Simulation summary

r²SCAN gives CaMg2Sb2 (P-3m1) a shear modulus of 30 GPa and a Young's modulus of 72 GPa.
r²SCAN predicts that CaY2O4 (Pnma) has a volume of 13.8 Å³ per atom.
r²SCAN predicts that a ZrPd15In4(115) slab (P4/mmm) has a work function of 4.68 eV.
r2SCAN+rVV10 predicts that V3W3Si2 (Pmm2) has a net moment of 0.00 μB per atom.
r²SCAN gives ThTe (Pm-3m) a density of 10.36 g/cm³, an energy above competing phases of -58 meV/atom, a cohesive energy of 5.35 eV/atom and a states at Fermi level of 0.43 per eV per atom. When it is measured, the density is 10.65 g/cm³ (CsCl type, X-ray density).
r2SCAN+rVV10 gives a P4O7Se(100) slab (P2_1/c) a surface energy of 0.19 J/m².
r2SCAN+rVV10 gives an AgSbTe(100) slab (C2/m) a surface energy of 0.29 J/m².
r²SCAN predicts that HfZrN (Pmn2_1) has an energy of formation of -1.37 eV per atom.
r²SCAN gives VAu2 (Immm) a net moment of 0.00 μB per atom.
r2SCAN+rVV10 predicts that (NH4)2(H3PO4)(SO4) (Pc) has a volume of 8.7 Å³ per atom.
revTPSS gives γ′-Ni3Al (Pm-3m) a net moment of 0.20 μB per atom. In experiments on Ni3Al (Pm-3m), the saturation moment per atom is 0.0563 μB (magnetization measurement).
r²SCAN predicts that Ca5Te4S (Immm) has a shear modulus of 29 GPa and a Young's modulus of 70 GPa.
r2SCAN+U gives Cr2SiO4 (Fddd) a net moment of 0.00 μB per atom.
r²SCAN predicts that a Co4GaGe3(01-12) slab (R3) has a surface energy of 1.41 J/m².
G0W0@HSE06 with spin-orbit coupling gives GeTe2 (I-42d) an inversion energy by G0W0 (negative if inverted) of 1.38 eV and a margin of the class by G0W0 of 1.38 eV.
r²SCAN predicts that the (110) surface of Zr5S2 (C2/c) has a surface energy of 1.53 J/m².